Simulation summary

BiLaSb [Cmce] was studied in r2SCAN+rVV10, where its bulk modulus equals 56 GPa.
Within r2SCAN, a (10$\bar{1}$1)-oriented As$_2$MgMn$_2$ surface [P$\bar{3}$m1] is found to have a surface energy of 0.6 J/m².
Within r2SCAN, NScTi$_2$ [Cmmm] is found to have a phonon-limited resistivity at 300 K along the best direction of 26.67 μΩ cm.
In$_3$Sc$_2$ [P4/m] was studied in PBEsol, where its shear modulus equals 41 GPa and its Young's modulus equals 103 GPa.
Within r2SCAN, for the best-conducting or the mean polarisation, PV$_3$ [P4$_2$/n] (remark: above a zero of ε1 at 0.81 eV that is too damped to count) is found to have an energy of the lowest plasmon for the best-conducting or the mean polarisation of 21.76 eV.
Ge$_2$Sc$_5$Se$_2$ [Cmce] was studied in r2SCAN, where its bulk modulus equals 82 GPa.
Within HSE06, pyrite-type magnesium ditelluride [Pa$\bar{3}$] is found to have a theoretical band gap of 1.9 eV.
Within HSE06, CSY$_2$ [R$\bar{3}$m] is found to have a theoretical least direct gap of 0.74 eV.
Within r2SCAN, a (001)-oriented C$_2$NO$_2$Y$_6$ surface [C2/m] is found to have a surface energy of 1.3 J/m².
Within r2SCAN, Ga$_3$PtSc$_4$ [Pmm2] is found to have a width of the hyperbolic range of photon energy of 0.00 eV, a chroma C* of 9, a lightness L* of 76, a redness a* of 4, a yellowness b* of 8 and a least plasma energy over polarisations of 1.64 eV.
MnAuSn [F-43m] was studied in r2SCAN, where its bulk modulus equals 91 GPa.
Pr3Sb2Te [Immm] was studied in r2SCAN+rVV10, with independent particles, where its film's extinction coefficient k at 248 nm equals 2.14 and its film's refractive index n at 248 nm equals 2.33.
Within r2SCAN, CaNaO$_6$TaTi [Pc] is found to have a formation energy of -3.2 eV per atom.
Within r2SCAN, Ba$_4$C$_5$Rh$_3$ [C2/m] is found to have a density of 5.95 g/cm³, an energy above competing phases of -19 meV/atom, a cohesive energy of 5.41 eV/atom and a states at Fermi level of 0.37 per eV per atom.
Within r2SCAN+U, Mo$_3$Ni$_2$O$_8$ [P6$_3$mc] is found to have a density of 6.23 g/cm³ and an energy above competing phases of 127 meV/atom.
Within r2SCAN, BNi$_6$Si$_2$ [P$\bar{6}$2m] is found to have a shear modulus of 87 GPa and a Young's modulus of 231 GPa.